Calculations on Mn6 Ni1 Pt1 in P4/mmm with r2SCAN meta-GGA yield a D(E_F) with spin-orbit interaction of 0.42 per eV per atom and a binding energy per atom relative to free atoms (SOC included) of 3.93 eV per atom.

With r2SCAN meta-GGA, we obtain for Al4 Au4 Y3 in Immm a D(E_F) with spin-orbit interaction of 0.51 per eV per atom.

Calculations on Ir2 Ni4 Rh3 in C2/m with r2SCAN meta-GGA yield a D(E_F) with spin-orbit interaction of 1.15 per eV per atom and a binding energy per atom relative to free atoms (SOC included) of 5.17 eV per atom.

With r²SCAN+rVV10, we obtain for Ag5 Te6 in C2/m a D(E_F) with spin-orbit interaction of 0.53 per eV per atom.

With r²SCAN+rVV10, we obtain for Am3 N2 in P-3m1 a D(E_F) with spin-orbit interaction of 0.90 per eV per atom.

With r2SCAN meta-GGA, we obtain for B1 Lu1 Pt2 in P6_222 a D(E_F) with spin-orbit interaction of 0.15 per eV per atom and a binding energy per atom relative to free atoms (SOC included) of 6.22 eV per atom.

With r2SCAN meta-GGA, we obtain for Ag4 Ca3 Sn4 in Immm a D(E_F) with spin-orbit interaction of 0.25 per eV per atom.

With r2SCAN meta-GGA, we obtain for As4 La2 Ni3 Pt1 in P-4m2 a D(E_F) with spin-orbit interaction of 0.40 per eV per atom.